Calculated properties

Mo₅NbW₂ in No. 12 / MACE-MPA-0 (machine-learned potential) / shear modulus (Hill average) 118.2 GPa / Young's modulus (Hill average) 314.8 GPa / Poisson's ratio (Hill average) 0.332 / longitudinal speed of sound in a polycrystal 6.223 km/s / transverse speed of sound in a polycrystal 3.123 km/s / elastic Debye temperature 413.0 K
CdCaOS in No. 186 / MACE-MPA-0+D3(BJ) (machine-learned potential) / shear modulus (Hill average) 29.54 GPa / Young's modulus (Hill average) 77.97 GPa / elastic constant C11 113.6 GPa / elastic constant C12 52.65 GPa / elastic constant C13 48.49 GPa / elastic constant C33 122.1 GPa
Be2CdZn2Te5 in I-4m2 / PET-MAD-S 1.6 (machine-learned potential) / shear modulus (Hill average) 25.66 GPa / Young's modulus (Hill average) 65.32 GPa / elastic constant C11 87.76 GPa / elastic constant C12 18.02 GPa / elastic constant C13 36.44 GPa / elastic constant C33 74.60 GPa
NaCaLaCl6 in P3 / PBEsol / shear modulus (Hill average) 19.07 GPa / Young's modulus (Hill average) 49.72 GPa / elastic constant C11 63.67 GPa / elastic constant C12 26.83 GPa / elastic constant C13 34.37 GPa
Sn₂PdLa₅ in No. 139 / PET-OMAD-S (machine-learned potential) / shear modulus (Hill average) 17.40 GPa / Young's modulus (Hill average) 46.96 GPa / highest zone-centre vibration of the computed cell 134.6 cm⁻¹ / Poisson's ratio (Hill average) 0.350 / longitudinal speed of sound in a polycrystal 3.134 km/s / transverse speed of sound in a polycrystal 1.507 km/s
AlCuPtTi in No. 216 / MACE-MPA-0 (machine-learned potential) / shear modulus (Hill average) 36.87 GPa / Young's modulus (Hill average) 102.9 GPa / elastic constant C11 171.7 GPa / elastic constant C12 160.1 GPa / elastic constant C44 96.87 GPa / Poisson's ratio (Hill average) 0.395
Al₆N₅P in No. 157 / PBEsol / shear modulus (Hill average) 96.29 GPa / Young's modulus (Hill average) 243.5 GPa / elastic constant C11 312.4 GPa / elastic constant C12 119.6 GPa / elastic constant C13 92.01 GPa
Ni₂SrF₆ in No. 162 / PBEsol / shear modulus (Hill average) 27.11 GPa / Young's modulus (Hill average) 72.86 GPa / elastic constant C11 116.2 GPa / elastic constant C12 66.69 GPa / elastic constant C13 61.84 GPa / elastic constant C33 92.94 GPa
Sr2ZnO3 in Imm2 / PBEsol / shear modulus (Hill average) 44.61 GPa / Young's modulus (Hill average) 115.5 GPa / Poisson's ratio (Hill average) 0.294 / longitudinal speed of sound in a polycrystal 5.326 km/s / transverse speed of sound in a polycrystal 2.877 km/s / elastic Debye temperature 389.2 K
PbFe₆Si in No. 123 / PET-OMat-S (machine-learned potential) / shear modulus (Hill average) 49.77 GPa / Young's modulus (Hill average) 130.3 GPa / elastic constant C11 206.7 GPa / elastic constant C12 44.97 GPa / elastic constant C13 104.2 GPa / elastic constant C33 117.2 GPa
TlKTe₂ in No. 140 / PBEsol / shear modulus (Hill average) 8.93 GPa / Young's modulus (Hill average) 23.08 GPa / elastic constant C11 31.71 GPa / elastic constant C12 13.26 GPa / elastic constant C13 8.99 GPa / elastic constant C33 41.44 GPa
PdTeIBr in P21/m / rVV10 / shear modulus (Hill average) 8.09 GPa / Young's modulus (Hill average) 22.22 GPa / highest zone-centre vibration of the computed cell 196.3 cm⁻¹ / Poisson's ratio (Hill average) 0.373
Ti₄Mg₂CN in No. 164 / MACE-MPA-0 (machine-learned potential) / shear modulus (Hill average) 56.64 GPa / Young's modulus (Hill average) 146.6 GPa / elastic constant C11 216.6 GPa / elastic constant C12 94.01 GPa / elastic constant C13 60.76 GPa / elastic constant C33 209.8 GPa
MgCaCs₂As₂ in No. 115 / PET-MAD-S 1.6 (machine-learned potential) / shear modulus (Hill average) 15.16 GPa / Young's modulus (Hill average) 37.21 GPa / elastic constant C11 50.57 GPa / elastic constant C12 10.74 GPa / elastic constant C13 13.42 GPa / elastic constant C33 31.88 GPa
BaPdZn2Si in I4mm / PET-OMat-S (machine-learned potential) / shear modulus (Hill average) 23.10 GPa / Young's modulus (Hill average) 61.60 GPa / elastic constant C11 94.47 GPa / elastic constant C12 29.60 GPa / elastic constant C13 54.43 GPa / elastic constant C33 95.95 GPa
Ta₄SiCN₂ in No. 25 / PET-OMat-S (machine-learned potential) / shear modulus (Hill average) 102.3 GPa / Young's modulus (Hill average) 269.7 GPa / Poisson's ratio (Hill average) 0.319 / longitudinal speed of sound in a polycrystal 5.418 km/s / transverse speed of sound in a polycrystal 2.796 km/s / elastic Debye temperature 400.9 K